Computed values

β-Si3N4 (0001) with surface densities of 6.0 nm⁻² for NH2 and 6.0 nm⁻² for NH, surface Si atom (bonded to 3 N, and to C of the adsorbate; 1.4 Å below the adsorbate-free surface's top heavy atom) beside reacted CO (turned into CH2NO (with NH2 from the slab, on Si)), coverage 0.67 per nm²
functional: HSE06 ΔSCF on r2SCAN+rVV10 geometries
remark: its lab check passed, but had no case like this; other products may be lower
Si 2p3/2 core ionization energy (relative to the vacuum level of the surface with no adsorbate, calibrated using one experimental peak): 104.64 eV
Si 2p3/2 relative binding energy (substrate line set to zero): -0.04 eV